{"compound": "Ni_W–H_ad complex in free-standing monolayer 2H-WSe2", "method": "DFT-HSE06", "most stable charge with Fermi level in mid gap [e]": 0.00, "highest stable charge [e]": 1, "lowest stable charge [e]": -1}
{"compound": "Hf_Mo–H_ad complex in free-standing monolayer 2H-MoTe2", "method": "r2SCAN+rVV10", "most stable charge with Fermi level in mid gap [e]": -1}